{"compound": "LaYS3", "space_group": "P21/m", "system": "(100) surface, 15.6 Å film", "method": "HISS", "computed minimum direct energy gap [eV]": 2.335}